Task: estimate the r²SCAN on HSE06 geometries result for a nearest-neighbor Si_{Zr}–Al_{Zr} pair in monoclinic ZrO₂ (charge 0, spin 1/2, about C1 symmetry, nucleus: Zr with 7 O at 2.04 to 2.36 Å, 2.16 Å from the atom with the most spin) (remark: a lower, rearranged state exists; the isotropic part is numerically unsure by about 3 MHz; the isotropic part lacks core polarization; in a test radical the isotropic part was over 25% off the all-electron value).
Answer: ⁹¹Zr Fermi contact term A_iso 8.17 MHz

Q: What does r²SCAN+rVV10 give for the reaction Pt(MeCp)Me3 → Pt(MeCp)Me2* + Me* (dissociative adsorption) on bare Ru(0001) (1.01 nm² cell)?
A: The ΔZPE‡ (transition state minus adsorbed state) is -0.11 eV and the ZPE correction to the adsorption energy of the unreacted adsorbed state is 0.00 eV.

Task: estimate the r²SCAN result for an O atom (bonded to 1 In and 3 Zn; 2.93 Å from the defect) at an O vacancy holding one H (charge +1; as H on metal; the missing O was bonded to 2 In and 1 Zn; nearest metals Zn at 1.8 Å, In at 2.0 Å, In at 2.3 Å, In at 3.2 Å and Zn at 3.5 Å) in amorphous In-Zn-O with In:Zn = 1:2 (remark: such values missed their lab check; a learned potential made the glass; the sign means little, as η is near 1).
Answer: ¹⁷O NMR quadrupolar coupling parameter C_Q 2.29 MHz and EFG asymmetry parameter η 0.98

Task: estimate the RPBE on r²SCAN geometries result for vacancy-mediated Os diffusion in Mo (Im3̄m, no. 229) (occupying the Mo lattice site, associated with a missing Mo atom) (remark: not checked against measurements).
Answer: barrier to long-range 3D migration 1.19 eV, E_saddle,max (solute hops) − E_min (solute–vacancy pair) 1.19 eV and solute–vacancy binding enthalpy at 0 K (positive when the pair is bound) 0.37 eV

Task: estimate the RPBE on r²SCAN geometries result for Bi on Ru's site in amorphous Ru70Ta30 (mean over sites) (remark: not checked against measurements; a learned potential made the glass).
Answer: substitution energy with bulk Bi and bulk Ru as reference states 2.00 eV

Q: What does LDA on rescaled PBEsol geometries give for the step along [-12-10] (that of faces tilted towards (0001)) on the (10-11) surface of Co (P6₃/mmc, no. 194) (monolayer-high step on the unreconstructed (101̄2) vicinal surface, 5.5 Å wide terraces with closely spaced top two planes, PBEsol minimum-energy edge termination with 7-fold coordinated Co as its least coordinated atom) (remark: the same calculation in r2SCAN+rVV10 missed its lab check; depends on the convention for the terraces' area, here their perpendicular projection)?
A: The ledge formation energy per edge repeat unit is 287 meV and the step formation energy β per unit length is 118.2 meV/Å.

Task: estimate the r²SCAN+rVV10 result for antipolar Pbca-Hf₀.₂₅Zr₀.₇₅O₂ with 6.25% of the host cations replaced by titanium (0 GPa, Zr₂₃Hf₇Ti₂O₆₄ quasirandom supercell, single configuration).
Answer: effective CN of O 3.4 and mean interatomic distance from O to its bonded neighbors 2.133 Å

Q: What does r²SCAN give for a nearest-neighbor Hᵢ–Mg_{Al} pair in rhombohedral LaAlO₃ (charge 0, C1 symmetry, atom: the defect's H, with 1 O, 1 Mg and 2 La as neighbours) (remark: may depend on the cell's size and k-points)?
A: The largest principal self-force constant with all other atoms frozen is 34.4 eV/Å², the self-force constant along the middle principal axis with the rest of the lattice frozen is 5.98 eV/Å², the self-force constant along the softest principal axis with the rest of the lattice frozen is 4.87 eV/Å² and the H − D isotopic difference in harmonic zero-point vibrational energy (ZPVE) is 97 meV.

Q: What does PBEsol on HSE06 geometries give for a nearest-neighbor Li_{Ga}–Fe_{Ga} pair in wurtzite GaN (P6₃mc, no. 186) (charge -2, spin 5/2, about Cs symmetry, nucleus: Ga with 4 N at 1.93 to 1.96 Å, 3.21 Å from the atom with the most spin, mean of 2 alike) (remark: the isotropic part lacks core polarization)?
A: The gallium-69 contact hyperfine constant is 11.9 MHz and the Ga-69 dipolar hyperfine constant A_dip (A∥ = A_iso + 2A_dip) is 1.00 MHz.

Task: estimate the r²SCAN+rVV10 result for the reaction O-H* + GeF4 → O-GeF3* + HF (first ligand exchange) on hydroxylated monoclinic HfO2(-111), with 2.3 terminal OH and 2.3 bridging OH per nm² (1.31 nm² cell) (remark: this method missed its lab check on barriers).
Answer: transition-state energy relative to the separated reactants -2.04 eV and E(TS) − E(adsorbed products) 0.66 eV

Q: What does rev-vdW-DF2 give for the sublimation Cu2(C10H21N2)2(s) → Cu2(C10H21N2)2(g) (C10H21N2 has SMILES CCC(C)N=C(C)[N-]C(C)CC) (molecular crystal, space group C2/c, 2 formula units per primitive cell, an ordered model of a disordered crystal) (remark: this method missed its lab check on differences between like compounds; the crystal's structure is less sure, from a coarse mesh)?
A: The ΔZPE of sublimation is -0.3 kJ mol⁻¹.

Task: estimate the LAK on r²SCAN geometries result for an O atom (bonded to 3 Ga; 3.70 Å from the defect) at interstitial H (charge +1; as a hydroxyl; nearest metals Ga at 2.3 Å, Ga at 2.5 Å, Zn at 2.6 Å, Ga at 2.6 Å and Zn at 3.1 Å) in amorphous Ga-Zn-O with Ga:Zn = 5:1 (remark: such values missed their lab check; a learned potential made the glass).
Answer: ¹⁷O NMR quadrupolar coupling parameter C_Q 5.40 MHz

Q: What does ωB97X-D3(BJ) give for the transition state of the gas-phase protolysis Rh(EtCp)(cod) + HCl → Rh(cod)Cl + EtCpH (singlet path; EtCpH: 1-ethylcyclopentadiene, cod: 1,5-cyclooctadiene)?
A: The H-C distance (forming bond) is 1.24 Å and the forming-bond H-C Mayer BO is 0.60.

Task: estimate the HISS result for DB_As (back bonds to two Ga and one In) near the interface of Al₂O₃ with (110)-oriented In₀.₅Ga₀.₅As (1.0 Å into the In0.5Ga0.5As from interface 1, the upper (110) face of In0.5Ga0.5As against Al2O3, total charge 0, reaction: As• + H2O → As-OH + H) (remark: one path at one site in one model; the released atom ends up bonded, not free; an end point may not be fully relaxed; more than one step, with one saddle converged; the path dips below its start; not checked against measurements).
Answer: activation energy of the forward reaction 1.78 eV

Q: What does r²SCAN on HSE06 geometries give for a nearest-neighbor Hᵢ–Y_{Al} pair in wurtzite AlN (charge 0, spin 1/2, about Cs symmetry, nucleus: Al with 4 N at 1.87 to 1.89 Å, 4.08 Å from the atom with the most spin) (remark: this charge is never the stable one)?
A: The quadrupole coupling constant C_Q(²⁷Al) is -1.76 MHz and the local spin population from Voronoi analysis is 0.006 electrons.

Task: estimate the r²SCAN result for Zn2SnO4 (P4122) with Sb on 3.12% of the Zn sites (7.7×10²⁰ cm⁻³) (periodic array of neutral dopants, site beside 4 O, at the undoped r2SCAN lattice, site symmetry 2, no spin-orbit coupling) (remark: not checked against measurements; the Fermi level is uncertain).
Answer: E_F − E_CBM 0.737 eV

Q: What does LC-ωPBE-D3(BJ)/SMD//B3LYP-D4 give for the cleavage of the Sn–O bond by aqueous HF₂⁻ in the Sn(OH)₂F-OSn(OH)₃ cluster model of SnO₂ (3 extra explicit H2O, [etchant] = 1 M, incoming ligand coordinates to the metal first) (remark: this method missed its lab check; the metal has fewer neighbors than in many solids, so may react far more easily than its film; the metal may hold too few waters; ωB97M-V's barriers on metals are below measured ones; forms with a further bridge, which can be much lower, were left out)?
A: The ΔG‡(25 °C, largest rise from reactants or any earlier minimum) is 86.2 kJ mol⁻¹ and the base-10 logarithm of the per-bond Eyring rate in s⁻¹ at 25 °C and an etchant concentration of 1 mol L⁻¹ is -2.3.

Q: What does optB88-vdW//rev-vdW-DF2 give for the reaction Ni(Me-amd)2* → Ni(CH3NC(CH3)NCH2)(Me-amd)* + H* on Al/Ni-terminated NiAl(110) precovered with 2.4 Me-amd per nm² (1.64 nm² cell, Me-amd: N,N'-dimethylacetamidinate) (remark: the same calculation in rev-vdW-DF2 missed its lab check on clean surfaces' barriers; an adsorbed state may be short-lived)?
A: The E_a from the adsorbed reactant is 1.36 eV.

Q: What does r²SCAN+rVV10 give for the reaction In(CH3)2* → InCH3* + CH3* (decomposition of an adsorbed fragment; the group's CH3 moves to a surface Ga atom that is three or more bonds from its site, and its In atom bonds to a surface As atom that is two bonds from its site) at two bonded surface atoms (Ga-CH3 and As-In(CH3)2) on otherwise clean GaAs(110) (1.35 nm² cell) (remark: the saddle covers only part of the step; the surface rearranged as it relaxed)?
A: The Bader charge of the reacting As atom at the transition state is -0.83 e, the Bader charge of the reacting Ga atom at the transition state is 0.83 e, the Bader charge of the reacting In atom at the transition state is 1.10 e and the Bader charge of the reacting C atom at the transition state is -0.54 e.

Q: What does PBEsol ΔSCF on HSE06 geometries give for an O atom (bonded to 3 Al at 1.80 to 1.89 Å; 4.8 Å into the amorphous Al2O3 from the interface) in a stack of a-Al₂O₃/a-InGa₃Zn₂O₈ stack (remark: atoms' shifts narrowly missed their lab check; one small model of the interface)?
A: The O 1s BE shift (reference: mean peak position inside the amorphous Al₂O₃ film) is -0.54 eV, the O 1s XPS shift (initial-state part, referenced to the average peak position inside the amorphous Al₂O₃ film) is -0.47 eV and the total minus initial-state O 1s core-level shift (both relative to the mean line inside the amorphous Al₂O₃) is -0.07 eV.

Task: estimate the r²SCAN+rVV10 result for polar orthorhombic HfO₂ whose cation sites are 12.5% La and 6.25% Si, with 3.12% of the O sites vacant to compensate (at zero stress, one Hf₂₆La₄Si₂O₆₂ SQS realization, spatially uniform switching, roles of polar and spacer layers exchanged).
Answer: saddle-point volume per cation site 35.21 Å³ and calculated energy band gap (at the transition state) 4.55 eV

Task: estimate the r²SCAN on PBEsol geometries result for randomly placed Pd atoms on Ti sites in titanium silicide (TiSi₂) (Fddd, no. 70) (concentration 36% on the titanium sublattice, 11.9 per 100 sites overall).
Answer: DOS at E_F 0.33 states/(eV atom)

Task: estimate the r²SCAN ΔSCF on r²SCAN+rVV10 geometries result for a surface P atom (bonded to 3 In, and to Hf of the adsorbate; 0.1 Å below the adsorbate-free surface's top heavy atom) beside intact adsorbed Hf(NMe2)4 on bare InP(110) (coverage 0.68 per nm²) (remark: its lab check passed, but had no case like this).
Answer: P 2p3/2 BE (vs. E_vac of the adsorbate-free surface, one-point calibration to experiment) 132.92 eV, P 2p3/2 binding energy shift relative to the substrate peak -0.40 eV, P 2p3/2 BE shift from the substrate line (initial-state part only) -0.59 eV and final-state component of the P 2p3/2 CLS (referenced to the substrate line) 0.19 eV

Task: estimate the LAK on r²SCAN geometries result for an O atom (bonded to 4 In; 3.08 Å from the defect) at an O vacancy holding two H (charge 0; as two H on metals; the missing O was bonded to 1 In and 2 Zn; nearest metals Zn at 1.9 Å, In at 2.1 Å, Zn at 2.1 Å, Zn at 2.8 Å and Zn at 3.0 Å) in In-Ga-Zn oxide (amorphous, 5:1:6 metal atomic ratio) (remark: such values missed their lab check; a learned potential made the glass; includes a lasting rearrangement of the glass).
Answer: ¹⁷O NMR quadrupolar coupling parameter C_Q -1.79 MHz